First-principles data

(101) face of α-cristobalite (SiO$_2$) bearing 4.9 single silanols (≡Si–OH) per square nanometre, reaction O-AlMeCl* + H → O-AlCl* + CH4 (ligand's removal by a hydrogen atom; following O-H* + AlMe2Cl → O-AlMeCl* + CH4; the grafted Al is bonded to one O and one OH of the surface), 1.63 nm² cell / r2SCAN+rVV10 (remark: not checked against measurements) / E$_a$ (from the adsorbed state): 0.87 eV / barrier height measured from the separated reactants: 0.79 eV / reverse barrier from the adsorbed products: 1.86 eV / overall energy barrier including desorption (largest rise from any state to a subsequent one): 0.87 eV